Computed values

crystal; symmetry; case; functional; volume [Å³ per atom]
zincblende BeS; -; +1% uniaxial strain along [110]; DFT-LDA; 13.9
MgHfPdIn; F-43m; -; r2SCAN meta-GGA; 19.0
trigonal Si5Ge; P3m1, trigonal; -; r2SCAN meta-GGA; 20.5
tetragonal LaNi2Si2; I4/mmm, tetragonal; -; HSE06 hybrid DFT; 16.2
trigonal ZnNbF6; P312, trigonal; +2.4% biaxial strain in the (0001) plane; DFT (PBEsol); 13.3
trigonal SnGe2SeTe2; P3m1, trigonal; -; SCAN+rVV10; 26.9
cubic Rb2NaIrO6; Fm-3m, cubic; -; DFT (PBEsol); 15.0
K2AgCuTe2; P-6m2; -; r2SCAN meta-GGA; 30.4
trigonal Nb3Al3Si2C4; P-3m1, trigonal; -; PET-OMat-S (machine-learned potential); 12.5
monoclinic Ru2Co2Ni; P2/m, monoclinic; -1% biaxial strain in the (001) plane; CHGNet 0.3.0 (machine-learned potential); 12.2
In2SbTe; P4/mmm; -; TM; 27.9
monoclinic Ba3MoO6; C2/m, monoclinic; -; r2SCAN meta-GGA; 16.9
orthorhombic GaAlBSb3; Imm2, orthorhombic; -; DFT-LDA; 24.3
cubic AlTe; Fm-3m, cubic; -; DFT (PBEsol); 24.2
tetragonal Hf3ZrSn2; P-4m2, tetragonal; -1.5% biaxial strain in the (001) plane; HSE06 hybrid DFT; 22.1
rhombohedral Cd3Zn2Te5; R3m, rhombohedral; -; WC; 32.1
tetragonal TaNbCuNi; P4mm, tetragonal; -; rSCAN; 14.6
Au2ZnSiS4; I-4; -; DFT (PBEsol); 19.9
tetragonal Mn2FeSn; P4/mmm, tetragonal; -; DFT (PBEsol); 13.2
BaSr2Zn3O6; C2; at 3 GPa; PET-OMAD-S (machine-learned potential); 15.1
rhombohedral Co2NiGe2; R3m, rhombohedral; at 8 GPa; MACE-MPA-0 (machine-learned potential); 11.5
rhombohedral CaNiSi2; R3m, rhombohedral; -; HSE06 hybrid DFT; 17.8
NbAgIn2; P4/mmm; -; r2SCAN meta-GGA; 19.4
SrCa3SiGeO8; C2; -; DFT (PBEsol); 13.9
monoclinic SrN3Cl; P21/m, monoclinic; -; vdW-DF-cx; 16.5
monoclinic Ca3FeCu2O6; C2/m, monoclinic; -; HSE06 hybrid DFT; 11.9
cubic YPt2Sn; Fm-3m, cubic; -; PET-MAD-S 1.6 (machine-learned potential); 19.6
cubic SnCuGe; F-43m, cubic; -; DFT (PBEsol); 19.3
trigonal Ru2Al3; P-3m1, trigonal; -; optPBE-vdW; 15.7
Ga3AlP2Sb2; P3m1; -; HISS; 24.1
monoclinic BeHgS2; Cm, monoclinic; -; N12; 18.7
monoclinic RhCuTe4; P2/m, monoclinic; +0.8% uniaxial strain along [100]; HSEsol; 24.4